Calculated properties

SrOs4B4 (strontium osmium boride) in P4_2/n, No. 86 by DFT (PBE) → net moment 0.00 μB per atom
LiGaGe-type lithium zinc antimonide by DFT (r2SCAN) → net moment 0.00 μB per atom
Ce2Ni2In in P4/mbm by DFT (r2SCAN) → net moment 0.00 μB per atom
Ca-La-Lu-Ir compound Ca3La3Lu3Ir in P6_3/mmc, No. 194 by DFT (r2SCAN) → net moment 0.00 μB per atom
scheelite-type zirconium(IV) silicate by hybrid DFT (HSE06) → net moment 0.00 μB per atom
NaSrSb in Pnma by DFT (r2SCAN) → net moment 0.00 μB per atom
LiSbSiO5 in Cc, No. 9 by DFT (r2SCAN) → net moment 0.00 μB per atom
Pb2OI2 in Ibam, No. 72 by r2SCAN+rVV10 → net moment 0.00 μB per atom
Eu(OH)Cl in R3m, No. 160 by r2SCAN+rVV10 → net moment 1.75 μB per atom
CaNi(OH)6 in R3, No. 146 by r2SCAN+rVV10 → net moment 0.00 μB per atom
Pr4Cu2O7 (praseodymium copper oxide) in C2/m, No. 12 by DFT (r2SCAN) (remark: 4f moments left out) → net moment 0.00 μB per atom
K4TlF5 in Immm by hybrid DFT (HSE06) → net moment 0.00 μB per atom
chalcopyrite AgAlS2 in I-42d by HSEsol → net moment 0.00 μB per atom
Er(OH)2Cl in P21/m by vdW-DF-cx (remark: 4f moments left out) → net moment 0.00 μB per atom
Mg3BeSe4 (magnesium beryllium selenide) in I-42m, No. 121 by hybrid DFT (HSE06) → net moment 0.00 μB per atom
Pt3PbP (platinum lead phosphide) in P4/nmm, No. 129 by r2SCAN+rVV10 → net moment 0.00 μB per atom
NaBeWN3 in Cmcm by DFT (PBE) → net moment 0.00 μB per atom
RbLiCrO4 (rubidium lithium chromium oxide) in P6_3, No. 173 by DFT (PBE) → net moment 0.00 μB per atom
Na2AuH6 in Fm-3m by DFT (r2SCAN) → net moment 0.00 μB per atom
Rb3Ag3F13 (rubidium silver fluoride) in P1, No. 1 by DFT (r2SCAN) (remark: the magnetic order is undecided) → net moment 0.05 μB per atom
RaSr2TeO6 in R3m, No. 160 by DFT (r2SCAN) → net moment 0.00 μB per atom
Sc-Zn-Ga compound ScZnGa in P6_3mc, No. 186 by DFT (r2SCAN) → net moment 0.00 μB per atom
Rb3NbSe2S2 in Fmm2, No. 42 by r2SCAN+rVV10 → net moment 0.00 μB per atom
Y-Tl compound YTl in Cmcm, No. 63 by DFT (r2SCAN) → net moment 0.00 μB per atom